Calculated properties

Task: estimate the PBEsol result for PtNi2Al3 [Fmm2, no. 42] (uniaxial strain ε = -2.4% along [100]).
Answer: computed VBM–CBM gap 0.0 eV

Q: What does r2SCAN give for Cu2ZnSnO4 [P-3m1, no. 164] (at 8 GPa)?
A: The magnetic moment per atom is 0.1 μ_B/atom.